DFT results

* amorphous InGaZnO4 of low density (5.53 g/cm³), O atom (of a hydroxyl; neighbours In at 2.06 Å (which has 5 O), In at 2.10 Å (6 O); H at 0.988 Å; 0.99 Å from the defect) at interstitial H (charge +1; as a hydroxyl; nearest metals In at 2.6 Å, In at 2.6 Å, Ga at 2.8 Å, Zn at 3.1 Å and In at 3.1 Å): LAK with a full core hole on r2SCAN geometries (remark: such values missed their lab check; a learned potential made the glass; includes a lasting rearrangement of the glass) shift of the onset of the O K-edge absorption (relative to the same atom without the defect) 1.38 eV, shift of the centroid of the O K-edge absorption (relative to the same atom without the defect) 1.13 eV
* amorphous In-Ga oxide (In:Ga = 3:1), O atom (neighbours Ga at 1.85 Å (which has 5 O), In at 2.05 Å (5 O), In at 2.12 Å (5 O); 2.39 Å from the defect) at an O vacancy (charge +2; the missing O was bonded to 3 In and 1 Ga; nearest metals In at 2.2 Å, Ga at 2.2 Å, In at 2.3 Å, In at 2.5 Å and In at 3.3 Å): LAK with a full core hole on r2SCAN geometries (remark: such values missed their lab check; a learned potential made the glass; the structure isn't a minimum in HSE06) shift of the onset of the O K-edge absorption (relative to the same atom without the defect) -0.48 eV, shift of the centroid of the O K-edge absorption (relative to the same atom without the defect) -0.01 eV
* amorphous In-Ga-Zn oxide (In:Ga:Zn = 4:2:3), O atom (of a hydroxyl; neighbours In at 2.13 Å (which has 5 O), Zn at 2.16 Å (4 O), In at 2.22 Å (5 O); H at 0.976 Å; 0.98 Å from the defect) at interstitial H (charge +1; as a hydroxyl; nearest metals In at 2.6 Å, In at 2.7 Å, Zn at 2.9 Å, In at 3.2 Å and In at 3.3 Å): r2SCAN with half a core hole (remark: such values missed their lab check; a learned potential made the glass) shift of the onset of the O K-edge absorption (relative to the same atom without the defect) 2.58 eV, shift of the centroid of the O K-edge absorption (relative to the same atom without the defect) 1.49 eV
* amorphous Ga-Zn oxide (Ga:Zn = 5:1), O atom (of those within 4 Å) whose 1s level changes most at an O vacancy (charge 0): LAK with a full core hole on r2SCAN geometries (remark: such values missed their lab check; a learned potential made the glass; some sites include a lasting rearrangement of the glass) shift of the onset of the O K-edge absorption (relative to the same atom without the defect, highest of 32 sites) 0.27 eV, scatter (1σ) of the shift of the onset of the O K-edge absorption (over 32 sites) 0.38 eV, shift of the onset of the O K-edge absorption (relative to the same atom without the defect, mean over the 3 sites where it's bonded to 2 Ga) -1.11 eV, shift of the onset of the O K-edge absorption (relative to the same atom without the defect, mean over the 14 sites where it's bonded to 2 Ga and 1 Zn) -0.38 eV, shift of the onset of the O K-edge absorption (relative to the same atom without the defect, mean over the 7 sites where it's bonded to 3 Ga) -0.32 eV, shift of the onset of the O K-edge absorption (relative to the same atom without the defect, mean over the 3 sites where it's bonded to 3 Ga and 1 Zn) -0.20 eV
* amorphous ternary oxide containing indium and zinc in a mole ratio of 1 to 2, O atom (of a hydroxyl; neighbours Zn at 1.99 Å (which has 4 O), Zn at 2.00 Å (4 O), Zn at 2.15 Å (4 O); H at 0.987 Å; 0.99 Å from the defect) at interstitial H (charge +1; as a hydroxyl; nearest metals Zn at 2.3 Å, Zn at 2.5 Å, Zn at 2.5 Å, In at 2.6 Å and Zn at 2.7 Å): r2SCAN with a full core hole (remark: such values missed their lab check; a learned potential made the glass) shift of the onset of the O K-edge absorption (relative to the same atom without the defect) 2.05 eV, shift of the centroid of the O K-edge absorption (relative to the same atom without the defect) 1.11 eV
* amorphous In-Ga oxide (In:Ga = 1:2), O atom (neighbours Ga at 1.87 Å (which has 4 O), Ga at 1.89 Å (4 O), Ga at 1.93 Å (4 O); 1.67 Å from the defect) at an O vacancy (charge +2; the missing O was bonded to 1 In and 2 Ga; nearest metals Ga at 2.0 Å, Ga at 2.1 Å, In at 2.2 Å, Ga at 3.3 Å and Ga at 3.5 Å): LAK with a full core hole on r2SCAN geometries (remark: such values missed their lab check; a learned potential made the glass) shift of the onset of the O K-edge absorption (relative to the same atom without the defect) 0.22 eV, shift of the centroid of the O K-edge absorption (relative to the same atom without the defect) -0.39 eV
* amorphous ternary oxide containing indium and zinc in a mole ratio of 5 to 1, O atom (neighbours Zn at 1.92 Å (which has 4 O), In at 2.05 Å (5 O), In at 2.12 Å (5 O); 2.47 Å from the defect) at an O vacancy (charge +2; the missing O was bonded to 3 In; nearest metals In at 2.2 Å, In at 2.4 Å, In at 2.7 Å, Zn at 2.9 Å and In at 3.4 Å): r2SCAN with half a core hole (remark: such values missed their lab check; a learned potential made the glass) shift of the onset of the O K-edge absorption (relative to the same atom without the defect) -0.84 eV, shift of the centroid of the O K-edge absorption (relative to the same atom without the defect) -0.31 eV
* amorphous In-Ga-Zn oxide (In:Ga:Zn = 3:2:1), O atom (neighbours Ga at 1.82 Å (which has 4 O), Ga at 1.93 Å (4 O), In at 2.08 Å (5 O); 2.7 Å from the defect) at an O vacancy (charge +2; the missing O was bonded to 2 In and 1 Ga; nearest metals In at 2.0 Å, In at 2.4 Å, Ga at 2.6 Å, Ga at 3.0 Å and Ga at 3.4 Å): r2SCAN with a full core hole (remark: such values missed their lab check; a learned potential made the glass) shift of the onset of the O K-edge absorption (relative to the same atom without the defect) -0.19 eV, shift of the centroid of the O K-edge absorption (relative to the same atom without the defect) -0.05 eV